Simulation summary

When the CuAgSrSi(11-20) surface (space group R3m, No. 160) (4.2 Å thick layer) is calculated with PBEsol, the density of states within about 0.2 eV of the Fermi energy is 0.277 states/eV per atom.
We ran LDA on a 2D form of SnNbS3Se (space group Cm, No. 8) (1-layer) and found that its density of states within about 0.2 eV of the Fermi energy is 0.211 states/eV per atom.